DFT results

compound & space group & case & theory & remark & result \\
\hline
Si vacancy near the interface of nitrided SiO2 on Si(110) & - & depth 2.7 Å in Si (interface 1), site coordinated by 4 Si & DFT-r2SCAN & one site in one model; a nearby site is lower; a lower state of another sort isn't counted; the defect moves or rebonds away from this site; includes a wider rearrangement of the stack; its rebonding leaves an atom further out short of a bond; not converged with the cell's size; the same calculation in HSE06 missed its lab check & transition level above valence band of Si (+1/0) 0.11 eV \\
gaseous Mo(acac)3 & - & name: tris(acetylacetonato)molybdenum & ωB97M-V//ωB97X-D3(BJ) & - & change in the cation's energy on relaxing from the neutral's geometry -0.68 eV \\
electron-attachment-induced CO loss from gas-phase Fe(CO)(NO)2 giving Fe(NO)2⁻ & - & - & ωB97M-V//ωB97X-D3(BJ) & not checked against measurements; spin-contaminated & thermochemical threshold energy at 0 K -0.90 eV \\
monoclinic hafnia & - & O–Nb defect pair (O_i–Nb_Hf), charge -2, spin 1/2, about C1 symmetry, nucleus: O with 2 Hf at 2.07 to 2.16 Å, 1 Nb at 2.08 Å and 2 O at 2.31 to 2.37 Å, part of the defect, 2.08 Å from the atom with the most spin & DFT-HSE06 & - & isotropic ¹⁷O hyperfine coupling a -1.41 MHz; axial ¹⁷O hyperfine coupling b (A∥ = a + 2b) -5.17 MHz; quadrupole coupling eQVzz/h of ¹⁷O 2.21 MHz; field-gradient asymmetry η 0.79; net spin on the atom (in its Voronoi cell) 0.030 electrons; net p spin on the atom (in its PAW sphere) 0.010 electrons \\
the reactant complex of the gas-phase ligand exchange MoO2(C2H5)Br + Zn(C2H5)2 → MoO2(C2H5)2 + Zn(C2H5)Br & - & singlet & r2SCAN-D4//ωB97X-D3(BJ) & not checked against measurements & enthalpy at 298 K relative to the separated reactants -24.3 kJ/mol \\
wurtzite GaN & P63mc & B on Ga's site next to B on Ga's site, charge +1, C1 symmetry, local vibrational mode: the 11th highest of 13 found about its light atoms, in a phonon gap & DFT-r2SCAN & further local modes may be missing & share of the mode's kinetic energy (on the defect's B with the shorter distance to its nearest N) 0.24; share of the mode's kinetic energy (on an N 1.53 Å from the defect's B) 0.18; share of the mode's kinetic energy (on an N 1.52 Å from the defect's B, the higher in share of 2 such) 0.17; share of the mode's kinetic energy (on an N 1.52 Å from the defect's B, the lower in share of 2 such) 0.17; angle of the motion from the c axis (for the defect's B with the shorter distance to its nearest N) 44 degrees \\
perovskite SrZrO3 with 1 La and 1 Na both substituting for Sr per 8 formula units & - & most stable of the arrangements considered, mechanically free, symmetry Pm, pseudocubic a, b, c from shortest to longest & DFT (LDA) & not checked against measurements; the cell is polar, so this may be a frozen ferroelectric's response; includes local shifts around the defects & ionic polarization from formal charges 6.8 μC/cm² \\
niobium mononitride (NbN) & P-6m2 & Ag replacing Nb (Ag_Nb) & RPBE on r2SCAN geometries & not checked against measurements & solution energy (against bulk Ag and bulk Nb) 4.77 eV \\
the reaction Ni(EtCp)* → Ni* + (EtCp)* on Al-terminated Ni2Al3(10-11) & - & - & r2SCAN+rVV10//rev-vdW-DF2 & the same calculation in rev-vdW-DF2 missed its lab check; the surface itself rearranges; DFT didn't follow the whole path & activation barrier from the adsorbed reactant 2.17 eV \\
InMe3 adsorbed on Pt(111), with a quarter layer of O in fcc hollows (2×2) & - & associative (non-dissociative) adsorption at 0.94 nm⁻² & r2SCAN+rVV10 & at best metastable, as a reacted form is lower in r2SCAN+rVV10 & net Bader charge on the adsorbate 0.10 e; work function change on adsorption -0.22 eV \\
Mg on Mo's site in free-standing monolayer 2H-MoSe2 & - & - & r2SCAN+rVV10 & such values missed their lab check & transition level above valence band (+1/0) -0.05 eV; transition level below conduction band (+1/0) 1.62 eV; transition level relative to the vacuum level (+1/0) -5.63 eV; transition level above valence band (0/-1) 0.70 eV; transition level below conduction band (0/-1) 0.87 eV; transition level relative to the vacuum level (0/-1) -4.88 eV \\
amorphous InZnO_x (In/Zn = 1/3) & - & Zn atom (bonded to 4 O at 2.01 to 2.06 Å), undefected host, quenched structure no. 5 & HSE06 on r2SCAN geometries & such values missed their lab check; a learned potential made the glass & quadrupole coupling C_Q of ⁶⁷Zn 17.5 MHz \\
reaction AlH2(hfac)* → AlH(hfac)* + H* on Al/Cu-terminated η2-CuAl(001) (axes b < c < a) & - & hfac: hexafluoroacetylacetonate & harmonic transition-state theory on RPBE//rev-vdW-DF2 & - & log10 of the forward rate constant in s⁻¹ (200 °C) 7.6; log10 of the forward rate constant in s⁻¹ (300 °C) 8.6; log10 of the forward rate constant in s⁻¹ (400 °C) 9.3; log10 of the backward rate constant in s⁻¹ (300 °C, per site at unit coverages) 8.9; log10 of the reaction probability per collision from the gas (300 °C) 0.0 \\
the reaction Ti(NH2)CpCl3* → Ti(HCl)Cp(NH)Cl2* on N/Ti-terminated TiN(100) & - & - & harmonic transition-state theory on optB88-vdW//rev-vdW-DF2 & the same calculation in rev-vdW-DF2 missed its lab check on barriers; a bond is so stretched that an adsorbate may be little more than its pieces; no saddle, and the path may rise further & log10 of the backward rate constant in s⁻¹ (300 °C) 6.5 \\
CH3 on CoSi(100) with mixed Co/Si termination and an iPr-amd precoverage of 1.3 per nm² & - & 1.56 nm² cell, iPr-amd: N,N'-diisopropylacetamidinate & optB88-vdW//rev-vdW-DF2 & the same calculation in rev-vdW-DF2 missed its lab check on clean surfaces & adsorption energy (negative if bound) -2.11 eV \\
interstitial O near the interface of Al2O3 on Al0.25Ga0.75N(0001) & - & 5.4 Å into the Al0.25Ga0.75N from interface 2, the N face, (000-1), of Al0.25Ga0.75N against Al2O3, bonded to 2 Al + 2 Ga at charge +2, bonded to 2 Al + 1 N at charge 0 & TASK & one site in one model; includes a wider rearrangement of the stack; the defect moves or rebonds away from this site; the same calculation in HSE06 missed its lab check & transition level above valence band of Al0.25Ga0.75N (+2/0) 0.97 eV \\